Computed values

Within SevenNet-0+D3(BJ) (machine-learned potential), rhombohedral BaS₂O₆ (R3, no. 146) is found to have an average volume per atom of 19.0 Å³ per atom.
Within RPA@r2SCAN, tetragonal Ni₅SiAs (P4/mmm, no. 123) (remark: doubtful: it includes the strain energy of another functional's geometry) is found to have a formation energy of -0.28 eV/atom.
Within BEEF-vdW, cubic AuBiIn (F4̄3m, no. 216) (remark: without LO-TO splitting) is found to have a highest-frequency Γ mode without LO–TO splitting of 84 1/cm.
tetragonal BaCaPF (P4/nmm, no. 129) was studied in GGA-PBEsol, where its average volume per atom equals 24.9 Å³ per atom.